HISS run on interstitial H near the interface of Al2O3 on In-terminated InP(001), 6.1 Å into the InP from interface 2, the lower cation-terminated (001) face of InP against Al2O3, bonded to 1 P at charge +1, bonded to 1 In at charge -1 (remark: one site in one model; its depth differs with its charge; the same calculation in HSE06 missed its lab check) finished: Et − Ev (+1/-1), InP = 1.53 eV